Cd₂Ca₃As₂Se₂ [No. 58] / DFT-HSE06 / calculated Eg: 1.5 eV
LiBS₂ [No. 122] / DFT-HSE06 / calculated Eg: 3.4 eV
RhAuS₂ [No. 166], start: r²SCAN / GW (G0W0@r²SCAN) / calculated Eg: 1.4 eV
NaLuTe2 [R-3m] / DFT-HSE06 / calculated Eg: 1.9 eV
UGd₂O₆ [No. 164] / DFT-HSE06 / calculated Eg: 3.2 eV
Zn₈Sb₁₅IF₆₄ [No. 8] / rev-vdW-DF2 / calculated Eg: 2.7 eV
GaZnMgLiTe₄ [No. 82] / HSE06+D3 / calculated Eg: 2.5 eV
Ba2Mg(BO3)2 [R-3m] / r²SCAN+rVV10 / calculated Eg: 5.6 eV